Computed values

DFT (PBEsol) gives BaRuPF [P4/nmm] (uniaxial [100] strain of +2%) a volume per atom of 19.1 Å^3/atom.
DFT (PBEsol) predicts that Zr<sub>7</sub>TaSi<sub>8</sub> [Cm] has a volume per atom of 17.0 Å^3/atom.
GW (G₀W₀@r²SCAN) predicts that Tl2MgFCl3 [Immm] has a theoretical band gap of 4.29 eV.
DFT (PBEsol) gives TiFe2Al [P4/mmm] an average DOS within approximately ±0.2 eV of the Fermi level of 0.967 states/eV per atom, an average band velocity magnitude at E<sub>F</sub> of 2.359 10⁵ m/s, a spin polarisation of the electronic states near the Fermi level of -55.55 %, a largest local magnetic moment (spin contribution) of 0.445 μB, a MAE per atom (> 0 for easy axis) of 0.013 meV per atom and a magnetocrystalline anisotropy energy density (positive for an easy axis) of 0.177 MJ/m³.